compound  symmetry  functional  E$_{f}$ [eV atom⁻¹]
MgNiRhIn  F-43m  DFT-r2SCAN  -0.4